Relaxed structures from a DFT study of interstitial B at the Frank partial of vacancy type in Si (Fd-3m)

They can include metastable forms and reference structures, such as a clean host or a free molecule. Learned potentials proposed many of the starting structures, and made any amorphous part.

The defect in the dipole's cell (BSi616, charge -1), relaxed in r2SCAN:
617
Lattice="21.269 -20.057 -2.2998 19.0102 20.057 1.6686 0 0 15.3992" pbc="T T T"
Si 34.05 -6.062 -0.566
Si 34.074 -3.675 -0.577
Si 36.301 -2.792 -0.599
Si 36.379 -0.397 -0.604
Si 31.866 -7.055 -0.54
Si 29.671 -3.232 -0.539
Si 22.997 -13.381 -0.356
Si 23.028 -11.029 -0.362
Si 29.715 -10.592 -0.44
Si 25.258 -10.156 -0.389
Si 25.293 -7.798 -0.388
Si 20.735 -7.298 -0.356
Si 27.487 -6.797 -0.417
Si 20.729 -4.991 -0.353
Si 27.531 -4.424 -0.4
Si 22.928 -4.212 -0.358
Si 18.6 -1.137 -0.38
Si 18.449 -17.277 -0.323
Si 20.718 -16.522 -0.335
Si 20.742 -14.172 -0.336
Si 16.182 -13.33 -0.301
Si 16.197 -10.967 -0.295
Si 18.478 -10.344 -0.328
Si 18.496 -8.025 -0.337
Si 14.019 -6.888 -0.297
Si 14.038 -4.553 -0.333
Si 16.344 -4.171 -0.348
Si 22.748 -1.931 -0.303
Si 11.759 -9.726 -0.203
Si 11.729 -7.336 -0.169
Si 24.859 -1.12 -0.217
Si 24.874 1.146 -0.174
Si 7.361 -6.055 -0.093
Si 9.664 -2.889 -0.051
Si 7.394 -3.637 -0.046
Si 2.824 -0.376 0.047
Si 0.578 0.396 0.031
Si 27.16 1.339 0.02
Si 7.314 0.441 0.131
Si 9.548 -0.349 0.239
Si 30.799 0.333 1.157
Si 32.941 -2.885 1.345
Si 13.18 -1.372 1.269
Si 33.022 -0.445 1.262
Si 39.732 -0.378 1.331
Si 37.497 0.396 1.325
Si 30.741 -6.355 1.409
Si 30.78 -3.945 1.39
Si 15.458 -1.14 1.425
Si 30.624 2.885 1.355
Si 32.892 3.64 1.37
Si 32.918 6.062 1.403
Si 26.37 -13.253 1.543
Si 26.398 -10.878 1.532
Si 28.58 -9.882 1.496
Si 28.619 -7.496 1.497
Si 24.125 -7.132 1.543
Si 26.32 -3.855 1.537
Si 15.436 1.126 1.516
Si 28.556 7.333 1.457
Si 28.522 9.725 1.501
Si 21.866 -17.285 1.589
Si 24.123 -16.486 1.577
Si 17.317 -14.127 1.618
Si 24.142 -14.123 1.567
Si 19.594 -13.423 1.594
Si 19.623 -11.084 1.593
Si 21.877 -10.313 1.567
Si 15.107 -10.101 1.637
Si 21.898 -7.98 1.565
Si 15.106 -7.756 1.624
Si 17.395 -7.245 1.591
Si 17.418 -4.947 1.579
Si 24.128 -4.804 1.556
Si 19.636 -4.226 1.574
Si 12.968 -3.66 1.59
Si 19.605 -1.92 1.559
Si 21.745 -1.147 1.617
Si 21.711 1.153 1.644
Si 17.546 1.948 1.58
Si 23.945 4.182 1.62
Si 26.253 4.544 1.558
Si 19.553 5.005 1.643
Si 26.266 6.884 1.56
Si 21.785 8.041 1.629
Si 21.799 10.36 1.635
Si 24.082 10.978 1.587
Si 24.096 13.341 1.611
Si 12.834 -10.655 1.706
Si 26.074 -1.568 1.712
Si 23.859 1.91 1.73
Si 17.355 4.226 1.665
Si 12.771 4.422 1.733
Si 19.546 7.312 1.658
Si 14.99 7.807 1.708
Si 15.023 10.166 1.716
Si 17.251 11.045 1.681
Si 17.283 13.396 1.686
Si 19.538 14.19 1.66
Si 19.569 16.541 1.674
Si 21.84 17.298 1.659
Si 8.415 -7.002 1.814
Si 10.659 -6.374 1.78
Si 10.664 -3.954 1.831
Si 12.8 6.8 1.752
Si 10.568 10.599 1.775
Si 3.979 -3.545 1.907
Si 6.251 -2.8 1.896
Si 3.995 2.804 1.949
Si 10.691 3.146 1.931
Si 6.23 3.664 1.938
Si 6.24 6.059 1.913
Si 8.419 7.06 1.881
Si 6.197 -0.386 2.031
Si 27.703 0.128 2.016
Si 3.96 0.41 1.986
Si 10.568 0.679 2.219
Si 29.723 -0.677 2.992
Si 12.607 -0.123 3.135
Si 36.34 -0.396 3.231
Si 34.109 0.399 3.204
Si 31.876 -7.071 3.329
Si 34.048 -6.054 3.283
Si 34.066 -3.658 3.273
Si 29.602 -3.147 3.268
Si 36.296 -2.79 3.251
Si 34.032 2.815 3.288
Si 36.301 3.566 3.273
Si 29.622 3.962 3.316
Si 31.865 7.012 3.343
Si 29.717 -10.596 3.415
Si 27.482 -6.79 3.428
Si 27.513 -4.412 3.442
Si 16.451 -1.902 3.372
Si 14.22 1.582 3.434
Si 29.621 6.384 3.367
Si 27.447 10.665 3.442
Si 18.435 -17.277 3.528
Si 20.71 -16.523 3.514
Si 20.739 -14.172 3.516
Si 22.995 -13.381 3.494
Si 23.027 -11.029 3.489
Si 18.479 -10.342 3.522
Si 25.256 -10.154 3.461
Si 18.497 -8.024 3.514
Si 25.29 -7.794 3.462
Si 20.736 -7.296 3.494
Si 20.731 -4.989 3.496
Si 14.037 -4.551 3.517
Si 16.342 -4.171 3.503
Si 22.931 -4.21 3.488
Si 22.75 -1.93 3.547
Si 18.592 -1.136 3.474
Si 18.544 1.164 3.51
Si 27.311 3.678 3.504
Si 22.863 4.962 3.544
Si 22.885 7.261 3.547
Si 25.174 7.774 3.487
Si 25.171 10.119 3.5
Si 22.959 14.15 3.543
Si 16.18 -13.326 3.551
Si 16.197 -10.964 3.556
Si 11.759 -9.72 3.649
Si 14.019 -6.885 3.554
Si 24.857 -1.108 3.624
Si 20.686 1.938 3.557
Si 13.969 3.867 3.631
Si 20.646 4.244 3.562
Si 16.156 4.82 3.599
Si 16.156 7.147 3.623
Si 18.381 7.998 3.588
Si 18.401 10.33 3.598
Si 20.654 11.103 3.565
Si 20.683 13.442 3.578
Si 16.143 14.134 3.621
Si 16.17 16.497 3.623
Si 18.425 17.302 3.608
Si 11.73 -7.332 3.682
Si 24.827 1.158 3.695
Si 11.666 7.494 3.693
Si 11.704 9.883 3.695
Si 13.886 10.88 3.653
Si 13.918 13.254 3.654
Si 7.361 -6.052 3.755
Si 7.396 -3.634 3.802
Si 9.665 -2.887 3.799
Si 27.106 1.392 3.85
Si 9.559 6.326 3.804
Si 2.829 -0.378 3.907
Si 0.585 0.395 3.895
Si 7.366 2.878 3.866
Si 9.547 3.894 3.851
Si 7.316 0.441 3.981
Si 9.551 -0.348 4.089
Si 30.721 0.361 4.983
Si 13.181 -1.37 5.121
Si 32.961 -0.425 5.091
Si 30.723 -6.313 5.243
Si 30.735 -3.88 5.208
Si 32.916 -2.864 5.186
Si 39.703 -0.377 5.179
Si 37.452 0.395 5.172
Si 30.608 2.91 5.219
Si 32.881 3.65 5.225
Si 28.578 -9.872 5.344
Si 28.616 -7.482 5.343
Si 15.46 -1.139 5.279
Si 32.915 6.07 5.258
Si 28.55 7.353 5.314
Si 21.862 -17.284 5.436
Si 24.121 -16.485 5.425
Si 24.142 -14.122 5.416
Si 19.59 -13.424 5.445
Si 26.37 -13.25 5.392
Si 19.621 -11.084 5.444
Si 26.398 -10.873 5.381
Si 21.875 -10.312 5.418
Si 21.898 -7.979 5.416
Si 17.397 -7.243 5.441
Si 24.124 -7.128 5.393
Si 17.421 -4.945 5.429
Si 24.126 -4.8 5.406
Si 19.639 -4.224 5.424
Si 26.314 -3.845 5.387
Si 12.968 -3.657 5.44
Si 19.607 -1.918 5.409
Si 15.423 1.127 5.363
Si 17.527 1.95 5.427
Si 26.231 4.6 5.407
Si 26.255 6.928 5.409
Si 28.52 9.74 5.353
Si 24.076 10.999 5.428
Si 17.31 -14.128 5.471
Si 15.107 -10.098 5.488
Si 15.108 -7.754 5.474
Si 21.747 -1.142 5.467
Si 21.683 1.158 5.496
Si 17.35 4.228 5.511
Si 23.93 4.197 5.472
Si 19.546 5.01 5.488
Si 19.542 7.317 5.505
Si 21.779 8.045 5.474
Si 21.798 10.363 5.48
Si 17.253 11.042 5.534
Si 17.284 13.395 5.541
Si 24.093 13.355 5.455
Si 19.539 14.189 5.513
Si 19.57 16.539 5.529
Si 21.843 17.294 5.513
Si 12.834 -10.65 5.558
Si 10.66 -6.371 5.632
Si 26.057 -1.558 5.559
Si 23.821 1.928 5.593
Si 12.772 4.421 5.585
Si 12.801 6.8 5.605
Si 14.992 7.805 5.561
Si 15.025 10.164 5.571
Si 10.573 10.588 5.637
Si 8.415 -6.995 5.663
Si 10.664 -3.952 5.682
Si 6.253 -2.802 5.747
Si 8.42 7.057 5.734
Si 3.983 -3.551 5.76
Si 27.674 0.146 5.813
Si 3.97 0.41 5.838
Si 3.998 2.804 5.801
Si 10.692 3.147 5.782
Si 6.233 3.663 5.79
Si 6.241 6.058 5.765
Si 6.204 -0.388 5.883
Si 10.568 0.68 6.071
Si 29.671 -0.648 6.851
Si 12.607 -0.121 6.988
Si 34.034 -6.04 7.132
Si 34.037 -3.643 7.123
Si 29.586 -3.119 7.122
Si 36.276 -2.787 7.101
Si 36.29 -0.392 7.084
Si 34.036 0.399 7.065
Si 34.011 2.816 7.146
Si 36.288 3.563 7.126
Si 31.852 -7.034 7.174
Si 16.459 -1.902 7.225
Si 29.603 3.989 7.172
Si 29.615 6.404 7.223
Si 31.863 7.018 7.198
Si 22.995 -13.379 7.343
Si 23.028 -11.026 7.338
Si 29.715 -10.59 7.262
Si 25.256 -10.15 7.311
Si 25.291 -7.789 7.311
Si 20.737 -7.293 7.345
Si 27.48 -6.78 7.278
Si 20.734 -4.986 7.347
Si 27.511 -4.399 7.291
Si 22.934 -4.201 7.341
Si 18.602 -1.136 7.329
Si 14.224 1.581 7.291
Si 27.284 3.753 7.337
Si 25.153 7.825 7.322
Si 25.161 10.154 7.341
Si 27.444 10.676 7.294
Si 18.433 -17.277 7.375
Si 20.708 -16.522 7.362
Si 20.739 -14.171 7.365
Si 16.173 -13.329 7.403
Si 16.194 -10.966 7.407
Si 18.477 -10.342 7.373
Si 18.497 -8.023 7.364
Si 14.019 -6.885 7.404
Si 14.038 -4.551 7.367
Si 16.343 -4.171 7.353
Si 22.755 -1.921 7.399
Si 18.52 1.164 7.357
Si 20.652 1.944 7.399
Si 20.632 4.25 7.407
Si 22.844 4.973 7.394
Si 22.876 7.271 7.395
Si 18.385 7.995 7.442
Si 20.658 11.1 7.417
Si 20.686 13.438 7.429
Si 22.963 14.143 7.399
Si 11.758 -9.719 7.5
Si 11.73 -7.331 7.532
Si 24.859 -1.089 7.482
Si 24.797 1.179 7.549
Si 13.972 3.866 7.483
Si 16.161 4.817 7.452
Si 16.16 7.143 7.474
Si 11.668 7.492 7.548
Si 18.405 10.327 7.45
Si 13.885 10.885 7.505
Si 13.912 13.263 7.506
Si 16.139 14.137 7.472
Si 16.161 16.501 7.477
Si 18.418 17.302 7.459
Si 7.362 -6.055 7.609
Si 9.666 -2.888 7.65
Si 27.078 1.47 7.598
Si 11.706 9.881 7.555
Si 7.396 -3.636 7.655
Si 2.827 -0.379 7.749
Si 0.581 0.395 7.733
Si 7.368 2.877 7.717
Si 9.549 3.893 7.703
Si 9.561 6.324 7.657
Si 7.319 0.44 7.833
Si 9.553 -0.349 7.94
Si 30.614 0.408 8.859
Si 32.892 -2.857 9.049
Si 13.18 -1.371 8.97
Si 32.882 -0.418 8.972
Si 39.707 -0.378 9.015
Si 37.46 0.395 9.001
Si 30.708 -6.287 9.102
Si 30.7 -3.841 9.086
Si 15.458 -1.139 9.126
Si 30.577 2.917 9.073
Si 32.86 3.645 9.083
Si 32.907 6.063 9.113
Si 26.37 -13.25 9.24
Si 26.397 -10.872 9.23
Si 28.577 -9.869 9.192
Si 28.612 -7.478 9.192
Si 24.131 -7.114 9.243
Si 26.334 -3.811 9.24
Si 15.432 1.127 9.223
Si 26.193 4.702 9.218
Si 26.234 6.999 9.232
Si 28.541 7.362 9.17
Si 28.52 9.744 9.201
Si 21.862 -17.284 9.283
Si 24.12 -16.485 9.273
Si 17.313 -14.129 9.318
Si 24.142 -14.122 9.264
Si 19.591 -13.422 9.293
Si 19.624 -11.081 9.292
Si 21.878 -10.307 9.267
Si 15.096 -10.111 9.338
Si 21.904 -7.971 9.264
Si 15.102 -7.763 9.324
Si 17.393 -7.247 9.291
Si 17.418 -4.948 9.279
Si 24.142 -4.78 9.256
Si 19.637 -4.225 9.274
Si 12.968 -3.659 9.291
Si 19.622 -1.919 9.265
Si 21.763 -1.137 9.327
Si 21.65 1.163 9.329
Si 17.54 1.948 9.293
Si 23.919 4.196 9.308
Si 19.552 5.006 9.348
Si 21.783 8.043 9.332
Si 21.8 10.361 9.336
Si 24.081 10.985 9.296
Si 24.096 13.344 9.316
Si 12.82 -10.674 9.406
Si 26.094 -1.513 9.407
Si 17.355 4.226 9.366
Si 12.775 4.417 9.435
Si 19.546 7.313 9.361
Si 14.994 7.803 9.409
Si 15.028 10.162 9.417
Si 17.255 11.041 9.383
Si 17.286 13.394 9.388
Si 19.541 14.187 9.361
Si 19.571 16.538 9.375
Si 21.844 17.294 9.362
Si 8.415 -7.002 9.516
Si 10.659 -6.374 9.482
Si 10.665 -3.955 9.533
Si 23.777 1.922 9.452
Si 12.805 6.794 9.455
Si 10.562 10.611 9.483
Si 3.982 -3.55 9.61
Si 6.252 -2.802 9.598
Si 3.997 2.804 9.648
Si 10.694 3.144 9.633
Si 6.232 3.664 9.638
Si 6.241 6.059 9.614
Si 8.419 7.061 9.582
Si 6.201 -0.388 9.731
Si 3.965 0.41 9.685
Si 27.471 0.412 9.652
Si 10.569 0.678 9.922
Si 29.643 -0.505 10.843
Si 12.607 -0.123 10.839
Si 36.289 -2.789 10.941
Si 36.319 -0.395 10.909
Si 34.08 0.396 10.89
B 26.742 1.731 10.945
Si 31.864 -7.053 11.004
Si 34.044 -6.055 10.969
Si 34.061 -3.664 10.951
Si 29.543 -3.065 11.016
Si 34.01 2.814 11.002
Si 27.17 3.646 11.044
Si 36.284 3.563 10.973
Si 29.518 3.893 11.034
Si 31.83 6.988 11.048
Si 29.715 -10.592 11.108
Si 27.474 -6.784 11.127
Si 27.506 -4.406 11.149
Si 16.454 -1.903 11.072
Si 14.223 1.58 11.143
Si 29.579 6.347 11.065
Si 27.445 10.667 11.148
Si 18.437 -17.278 11.22
Si 20.71 -16.523 11.21
Si 20.74 -14.172 11.213
Si 22.996 -13.381 11.192
Si 16.172 -13.332 11.248
Si 23.027 -11.029 11.187
Si 18.479 -10.34 11.221
Si 25.255 -10.153 11.159
Si 18.502 -8.02 11.212
Si 25.288 -7.794 11.161
Si 20.742 -7.286 11.193
Si 20.744 -4.976 11.194
Si 14.037 -4.554 11.217
Si 16.342 -4.172 11.202
Si 22.946 -4.185 11.187
Si 18.596 -1.136 11.173
Si 18.546 1.164 11.223
Si 22.865 4.962 11.25
Si 25.171 7.781 11.208
Si 25.169 10.122 11.215
Si 16.196 -10.968 11.254
Si 11.754 -9.729 11.347
Si 14.017 -6.889 11.253
Si 22.812 -1.898 11.255
Si 24.923 -1.058 11.348
Si 24.916 1.212 11.331
Si 20.688 1.937 11.274
Si 13.973 3.865 11.335
Si 20.649 4.243 11.266
Si 16.161 4.817 11.304
Si 16.16 7.144 11.325
Si 22.884 7.26 11.251
Si 18.385 7.995 11.293
Si 18.405 10.327 11.301
Si 13.885 10.883 11.346
Si 20.658 11.1 11.269
Si 13.914 13.258 11.342
Si 20.686 13.438 11.28
Si 16.14 14.137 11.316
Si 22.962 14.144 11.251
Si 16.162 16.501 11.316
Si 18.419 17.302 11.302
Si 11.728 -7.339 11.381
Si 11.667 7.493 11.391
Si 11.705 9.882 11.391
Si 7.362 -6.056 11.458
Si 7.396 -3.637 11.504
Si 9.665 -2.889 11.5
Si 9.56 6.325 11.503
Si 2.824 -0.378 11.596
Si 0.577 0.395 11.578
Si 7.367 2.877 11.565
Si 9.548 3.894 11.551
Si 7.316 0.44 11.681
Si 9.55 -0.35 11.789
Si 28.31 1.155 11.964
Si 13.18 -1.373 12.821
Si 30.935 0.276 12.783
Si 37.462 0.394 12.849
Si 30.73 -6.319 12.93
Si 30.755 -3.891 12.888
Si 32.958 -2.905 12.893
Si 33.125 -0.489 12.853
Si 39.709 -0.376 12.864
Si 30.554 2.792 12.889
Si 32.848 3.626 12.94
Si 28.579 -9.872 13.039
Si 28.617 -7.482 13.037
Si 15.457 -1.141 12.976
Si 32.908 6.051 12.952
Si 28.547 7.335 13.01
Si 21.863 -17.284 13.133
Si 24.121 -16.485 13.123
Si 24.142 -14.122 13.114
Si 19.591 -13.425 13.142
Si 26.37 -13.25 13.09
Si 19.62 -11.087 13.141
Si 26.398 -10.873 13.078
Si 21.874 -10.317 13.116
Si 21.894 -7.986 13.115
Si 17.397 -7.244 13.139
Si 24.119 -7.143 13.094
Si 17.423 -4.945 13.127
Si 24.116 -4.819 13.109
Si 19.642 -4.223 13.121
Si 26.306 -3.893 13.101
Si 12.967 -3.661 13.14
Si 19.617 -1.917 13.104
Si 15.431 1.125 13.073
Si 17.538 1.947 13.142
Si 26.249 4.527 13.072
Si 26.265 6.866 13.108
Si 28.517 9.724 13.054
Si 24.081 10.982 13.148
Si 17.315 -14.131 13.164
Si 15.105 -10.104 13.185
Si 15.107 -7.758 13.172
Si 21.76 -1.142 13.16
Si 21.748 1.158 13.189
Si 17.357 4.226 13.217
Si 23.943 4.189 13.177
Si 19.556 5.005 13.197
Si 19.547 7.312 13.211
Si 21.786 8.039 13.182
Si 21.801 10.358 13.187
Si 17.252 11.043 13.231
Si 24.096 13.343 13.167
Si 17.283 13.395 13.236
Si 19.538 14.189 13.21
Si 19.568 16.539 13.223
Si 21.841 17.295 13.21
Si 12.832 -10.661 13.254
Si 10.658 -6.377 13.33
Si 26.077 -1.616 13.287
Si 23.903 1.914 13.264
Si 12.772 4.42 13.284
Si 12.801 6.798 13.302
Si 14.992 7.806 13.258
Si 15.025 10.165 13.266
Si 10.567 10.6 13.321
Si 8.414 -7.005 13.366
Si 10.663 -3.957 13.382
Si 6.251 -2.801 13.446
Si 8.419 7.06 13.429
Si 3.98 -3.549 13.459
Si 3.963 0.411 13.533
Si 3.996 2.805 13.497
Si 10.692 3.146 13.482
Si 6.231 3.665 13.487
Si 6.24 6.059 13.462
Si 6.199 -0.387 13.579
Si 27.836 -0.164 13.795
Si 10.567 0.679 13.771
Si 29.894 -0.821 14.639
Si 12.605 -0.123 14.687
Si 34.165 0.394 14.783
Si 34.04 2.807 14.832
Si 36.304 3.561 14.825
Si 29.624 3.931 14.849
Si 16.458 -1.902 14.92
Si 29.623 6.362 14.906
Si 31.863 7.005 14.89
Si 14.221 1.581 14.991
Si 27.317 3.633 15.022
Si 25.18 7.754 15.041
Si 27.446 10.662 14.995
Si 18.563 1.164 15.06
Si 20.71 1.934 15.101
Si 20.651 4.24 15.116
Si 22.866 4.96 15.1
Si 22.888 7.258 15.101
Si 18.384 7.996 15.141
Si 25.174 10.104 15.055
Si 18.403 10.328 15.149
Si 20.656 11.101 15.117
Si 20.684 13.44 15.128
Si 22.961 14.145 15.099
Si 13.972 3.866 15.183
Si 16.16 4.819 15.152
Si 16.158 7.146 15.174
Si 11.665 7.495 15.24
Si 11.703 9.884 15.24
Si 13.884 10.885 15.197
Si 13.912 13.261 15.194
Si 16.139 14.138 15.165
Si 16.163 16.501 15.166
Si 18.419 17.303 15.152
Si 7.365 2.878 15.414
Si 9.546 3.894 15.4
Si 9.559 6.326 15.352
